{"formula": "CH3C(O)CHCCH2 adsorbed on Si-terminated IrSi(011) (axes b < a < c) precovered with 2.5 OH per nm²", "case": "1.57 nm² of surface per periodic cell", "xc": "rev-vdW-DF2", "remark": "this method missed its lab check on clean surfaces", "ΔE_ads (negative for stable adsorption) [eV]": -3.04, "adsorption energy relative to that on the clean surface (positive = destabilized) [eV]": -0.10}
{"formula": "Si(110) surface with each topmost Si atom bonded to one H atom", "case": "etch step (*Si)Si(OH)3 + H2O(g) → *SiH + Si(OH)4(g) (H2O breaking the last Si-Si back bond; once the site has reacted with 2 H2O), computational cell spanning 1.25 nm² in the surface plane", "xc": "RPBE//r2SCAN+rVV10", "remark": "not checked against measurements; may include the relief of strain in an etched pit", "reaction energy from separated reactants to separated products [eV]": -3.36, "energy change on forming the adsorbed products from the separated reactants [eV]": -3.14, "desorption energy of the gas-phase product [eV]": -0.22}
{"formula": "the gas-phase abstraction HfCl4 + GeH3 → HfCl3 + GeH3Cl", "xc": "transition-state theory with Eckart tunneling on PW6B95-D3(BJ)//ωB97X-D3(BJ)", "remark": "not checked against measurements; a lower saddle may exist; strong spin-orbit coupling is left out", "log10 k at 100 °C (high-pressure limit, k in cm³ molecule⁻¹ s⁻¹)": -22.6, "log10 k at 200 °C (high-pressure limit, k in cm³ molecule⁻¹ s⁻¹)": -20.6, "log10 k at 300 °C (high-pressure limit, k in cm³ molecule⁻¹ s⁻¹)": -19.3, "log10 k at 400 °C (high-pressure limit, k in cm³ molecule⁻¹ s⁻¹)": -18.3}
{"formula": "gaseous Cr(CO)5(NCMe)", "case": "name: (acetonitrile)pentacarbonylchromium", "xc": "G0W0@ωB97X-D3(BJ)//ωB97X-D3(BJ)", "remark": "not checked against measurements", "binding energy of occupied level 19, counted from the highest, with levels of like energy grouped [eV]": 34.1}
{"formula": "dissociation of adsorbed WCl₆ into adsorbed WCl₅ and Cl on W-covered, Si-terminated tetragonal WSi₂(112) (18.5 W nm⁻²)", "case": "1.24 nm² of surface per periodic cell", "xc": "harmonic transition-state theory on optB88-vdW//rev-vdW-DF2", "remark": "the same calculation in rev-vdW-DF2 missed its lab check on clean surfaces' barriers; the layer is metastable; only an estimate, as no saddle converged", "log10 of the reactive uptake coefficient per gas-surface collision at T = 300 °C": 0.0}
{"formula": "BAs", "sg": "F-43m", "case": "in hydrostatic tension", "xc": "r²SCAN", "remark": "not checked against measurements", "ideal strength under isotropic triaxial tension (first maximum of the Cauchy stress) [GPa]": 23.8, "average linear strain (engineering) at peak stress [%]": 16, "ratio of theoretical strength to triaxial modulus 3B": 0.057}
{"formula": "4H-SiC", "sg": "P6₃mc, No. 186", "case": "B(Si)–Mg(Si) complex, 4H polytype, charge -1, spin 1, on the quasi-cubic site of Si and the quasi-cubic site of Si, about C1 symmetry, nucleus: Mg with 4 C at 2.08 to 2.16 Å, part of the defect, 2.16 Å from the atom with the most spin", "xc": "PBEsol on HSE06 geometries", "remark": "the ground state is unsure", "²⁵Mg quadrupolar coupling constant CQ [MHz]": -9.57, "Voronoi spin population of the atom [electrons]": 0.093}
{"formula": "zircon (ZrSiO₄)", "case": "Rh(Zr)", "xc": "r2SCAN with HSE06 band edges", "ZPL of the conduction-band-to-defect transition (initial charge state 0) [eV]": 4.41, "structural relaxation energy after a defect of charge 0 captures an electron [eV]": 0.72, "average phonon energy for electron capture in charge state 0 [meV]": 94, "HR factor S, lower limit (e⁻ capture, charge state 0)": 7.6, "classical activation energy for non-radiative electron capture by a centre of charge 0 [eV]": 4.76, "luminescence band width at 300 K for capture of an electron by the defect with charge 0 [eV]": 0.63}
{"formula": "wurtzite AlN", "sg": "P63mc", "case": "Mg on Al's site next to a vacancy of Al, charge -1, spin 3/2, about Cs symmetry, nucleus: Al with 4 N at 1.83 to 1.90 Å, 3.88 Å from the atom with the most spin, mean of 2 alike", "xc": "HSE06", "remark": "the isotropic part lacks core polarization", "smallest-magnitude principal value of the ²⁷Al hyperfine tensor [MHz]": -6.65, "principal ²⁷Al hyperfine coupling of second-largest magnitude [MHz]": -7.80, "²⁷Al principal hyperfine constant Aii (largest in magnitude) [MHz]": -7.98}
{"formula": "CCHCHCHCC* → CCHCHCHC* + C* over the Si-terminated TiSi(210) surface, axes b < c < a", "xc": "RPBE//rev-vdW-DF2", "forward barrier Ea,fwd, referenced to the adsorbed reactant [eV]": 1.23}
{"formula": "gas-phase addition reaction of WOCl₄ with HF giving W(OH)Cl₄F", "xc": "ωB97X-D3(BJ)", "Hirshfeld charge at the W center of the product [e]": 0.69}
{"formula": "elementary step CH₃CH₂CH₂* + * → CH₃CHCH₂* + H* on NiAl(100) with Al termination", "xc": "harmonic transition-state theory on optB88-vdW//rev-vdW-DF2", "remark": "the same calculation in rev-vdW-DF2 missed its lab check on barriers; the barrier may be too low, as DFT didn't follow the whole path", "log10(kf/s⁻¹) at 200 °C": 4.6, "log10(kf/s⁻¹) at 300 °C": 6.1, "log10(kf/s⁻¹) at 400 °C": 7.2, "log10 of the site-normalized backward rate constant in s⁻¹ at unit coverages, 300 °C": 1.7}
{"formula": "amorphous In-Ga-Zn oxide (In:Ga:Zn = 2:1:2)", "case": "O atom (bonded to 4 Zn; 3.77 Å from the defect) at interstitial H (charge -1; as H on metal; nearest metals Zn at 1.6 Å, In at 1.9 Å, Ga at 3.4 Å, Zn at 3.5 Å and Zn at 3.5 Å)", "xc": "HSE06 on r2SCAN geometries", "remark": "such values missed their lab check; a learned potential made the glass; usually not the lowest form at this charge", "¹⁷O quadrupolar coupling constant C_Q [MHz]": 1.14}
{"formula": "a-Ga-Zn-O (cation ratio Ga:Zn = 1:2)", "case": "O atom (neighbours Ga at 1.86 Å (which has 4 O), Ga at 2.01 Å (5 O), Zn at 2.07 Å (4 O), Zn at 2.37 Å (4 O)), quenched, defect-free, sample ID 3, 1 eV broadening applied, energy calibrant: measured ZnO peak", "xc": "r2SCAN with a full core hole", "remark": "such values missed their lab check; a learned potential made the glass", "leading-edge position of the O K-edge XAS at σ_abs = 0.25 Mb [eV]": 532.11, "O K-edge absorption centroid position in the 528–548 eV window [eV]": 538.55, "O K-edge NEXAFS peak position (1st of 2) [eV]": 536.8, "O K-edge NEXAFS peak energy (2nd peak out of 2) [eV]": 541.2}
{"formula": "a-In-Ga-O (cation ratio In:Ga = 1:2)", "case": "12 O atoms (those within 4 Å of the defect) at an O vacancy (charge 0; the missing O was bonded to 1 In and 2 Ga; nearest metals In at 1.6 Å, Ga at 1.7 Å, Ga at 2.4 Å, Ga at 3.2 Å and Ga at 3.7 Å)", "xc": "r²SCAN", "remark": "not checked against measurements; a learned potential made the glass", "mean initial-state chemical shift in O 1s binding energy with respect to the same sites in the defect-free host [eV]": -0.02}
{"formula": "amorphous indium gallium zinc oxide with an atomic ratio of In:Ga:Zn = 1:3:2", "case": "O atom (bonded to 1 In, 2 Ga and 1 Zn; to 1 In and 2 Ga without the defect; 3.09 Å from the defect) at an O vacancy with one H 2.2 Å away (charge -1; as H on metal; the missing O was bonded to 3 Ga; the metals nearest to the vacant site are Ga at 1.6 Å, Ga at 1.6 Å, Ga at 2.5 Å, Ga at 3.2 Å and Ga at 3.3 Å)", "xc": "HSE06 on r2SCAN geometries", "remark": "such values missed their lab check; a learned potential made the glass; metals trap two of the electrons, and in HSE06 such forms are almost never as stable as charge +1", "¹⁷O quadrupolar coupling constant C_Q [MHz]": 3.92}
{"formula": "zinc blende GaP", "case": "Sn(P), charge 0, spin 1/2, about C1 symmetry, nucleus: Sn with 4 Ga at 2.52 to 2.66 Å, part of the defect and with the most spin", "xc": "DD-PBE0 on HSE06 geometries", "remark": "the isotropic part lacks core polarization", "isotropic ¹¹⁹Sn hyperfine coupling constant A_iso [MHz]": 204, "A_dip(¹¹⁹Sn) (A∥ = A_iso + 2A_dip) [MHz]": -292}
{"formula": "Al₇BN₈", "sg": "Cm, No. 8", "case": "Nb(B), atomically ordered alloy", "xc": "HSE06", "remark": "the carriers may be the host's own; a charge may not be stable", "minimum stable charge state [e]": -1}
{"formula": "the gas-phase protolysis RuCl4 + N2H4 → Ru(NH2NH)Cl3 + HCl", "xc": "r2SCAN-D4//ωB97X-D3(BJ)", "remark": "the same calculation in ωB97M-V missed its lab check on activation energies; a ground state's spin is unsure; spin-contaminated", "enthalpy of the singlet transition state relative to the separated reactants at 298 K [kJ/mol]": -73.0}
{"formula": "a-In-Zn-O (cation ratio In:Zn = 2:1)", "case": "O atom (bonded to 4 In at 2.08 to 2.23 Å), no defects, quench #4", "xc": "r²SCAN", "remark": "such values missed their lab check; a learned potential made the glass", "¹⁷O quadrupolar coupling constant C_Q [MHz]": 1.60, "ηQ": 0.25}
{"formula": "CoCp(CO)2 adsorbed on fluorinated monoclinic ZrO2(-111), with 18.0 F per nm²", "case": "molecularly adsorbed at 0.75 per nm²", "xc": "HSE06-D3//r2SCAN+rVV10", "remark": "not checked against measurements; the surface is metastable, as it has a lower form; a bond of the surface opens", "binding energy to the surface (negative if bound) [eV]": -0.94}
{"formula": "Zr in place of one Cu atom in the top plane of the Cu(100) surface", "xc": "rev-vdW-DF2", "Zr height above the topmost atoms of the clean surface [Å]": 0.40, "Δr(Zr) relative to the lattice site [Å]": 0.40, "nearest-neighbor Zr–Cu distance [Å]": 2.64, "Bader charge on Zr [e]": 1.29, "maximum displacement of the host atoms [Å]": 0.08}
{"formula": "aqueous cleavage of the In-O bond of In(OH)2(H2O)-OGa(OH)2(H2O) (a cluster model of an oxide of In, Ga, Zn or Sn, such as IGZO or ITO) by HF with H3O⁺", "case": "1 M pre-complexed etchant, +3 explicit H2O, new metal-ligand bond forms first", "xc": "ωB97M-V/SMD//B3LYP-D4", "remark": "this method missed its lab check; the metal has fewer neighbors than in many solids, so may react far more easily than its film; the metal may hold too few waters; ωB97M-V's barriers on metals are below measured ones; forms with a further bridge, which can be much lower, were left out", "activation free energy at 25 °C (largest rise from the reactants or any earlier minimum) [kJ/mol]": 45.3, "log10 of the reaction rate per bond in 1/s from the Eyring equation at 25 °C with the preassociated etchant complex at 1 M": 4.9}
{"formula": "sublimation Cr2(C11H19N2)4(s) → Cr2(C11H19N2)4(g) (C11H19N2 has SMILES CC(C)(C)c1cc(C(C)(C)C)[n-]n1)", "case": "crystalline molecular solid, P2/c symmetry, primitive-cell Z = 4", "xc": "rev-vdW-DF2", "remark": "this method missed its lab check on differences between like compounds; the crystal's bond lengths may be wrong, to judge by measurements; this functional's sublimation energies depend on the pseudopotentials", "static-lattice sublimation energy [kJ/mol]": 189.9, "sublimation enthalpy at 298 K from the static energy with a −2RT correction [kJ/mol]": 184.9, "static sublimation energy without molecular relaxation [kJ/mol]": 197.3, "ΔE_relax (isolated molecule, crystal geometry → optimized geometry) [kJ/mol]": -7.5}